{"formula": "zinc-blende CdS", "sg": "F-43m", "measured": "band gap = 2.42 eV (sphalerite, 298 K)", "xc": "HSE06", "calculated energy gap [eV]": 2.06}